Crystal; Case; Functional; Minimum Wiberg bond order between Cu and a carboxyl O of the ligand; Maximum Cu–O(carboxyl) Wiberg bond index (WBI)
[Cu(C2H3O2)3]2- (solvent: water); "distorted T-shaped, singlet, ligand bound by 3 carboxyl O; ligand, in any protonation state: acetate"; ωB97M-V/SMD//B3LYP-D4 with no outer waters; 0.07; 0.21